{"compound": "LiRhS₂", "space_group": "P3̄m1", "method": "PBEsol+DMFT", "largest lasting moment of a d shell in the paramagnet [μB]": 0.000, "largest instantaneous moment of a d shell [μB]": 1.159}